formula	space group	functional	result
C11H10O3	P21	r²SCAN+rVV10 shifted to the HSE06 gap	theoretical absorption onset relative to the band gap 0.04 eV; direct absorption onset at α = 10 μm⁻¹ 2.79 eV; direct contribution to the absorption coefficient at 589 nm 0.00 per μm; ideal PCE at 0.5 μm absorber thickness (direct transitions only) 8.8 %
PtIr$_{4}$	I4/m, tetragonal	r2SCAN	DOS at E$_{F}$ with SOC 0.98 per eV per atom; cohesive energy with SOC 6.09 eV/atom